InMe3 adsorbed on bare amorphous Al2O3, molecular adsorbate, areal density 0.90 nm⁻² | r²SCAN+rVV10 (remark: partly dissociated, with a bond stretched by over 18%; one small patch, and a learned potential made the glass; at best metastable, as a reacted form is lower in r2SCAN+rVV10) | shortest bond from adsorbate In to surface O: 2.19 Å | shortest bond from adsorbate C to surface Al: 2.02 Å | largest change in In-C bond length on adsorption: 0.549 Å